First-principles data

According to HISS, F_O in low-density a-InGaZnO4 (5.53 g/cm³) (at an O site originally bonded to Ga at 1.86 Å, Zn at 1.94 Å, In at 2.32 Å, In at 2.40 Å) (remark: a learned potential made the glass; not checked against measurements; one site in one model) has a (+/-) thermodynamic transition level below the conduction band edge of -0.41 eV. At the DFT-r2SCAN level, self-trapped holes (a peroxide at charge +2) in amorphous In-Ga-Zn oxide (In:Ga:Zn = 3:1:2) (on atoms within a few Å of an O site at the top of the valence band, originally bonded to Zn at 1.93 Å, Zn at 1.95 Å, Zn at 2.12 Å, In at 2.22 Å) (remark: a learned potential made the glass; not checked against measurements, and a related check on crystals missed; one site in one model; the holes would rather be in the valence band) shows a (2+/0) thermodynamic transition level below the conduction band edge of 1.22 eV and a (2+/0) thermodynamic transition level above the valence band edge of -0.11 eV.